First-principles data

Q: What does vdW-DF give for LaHI2 (P63/mmc)?
A: The lowest optical phonon at the zone centre (negative if imaginary) is 10.46 cm⁻¹.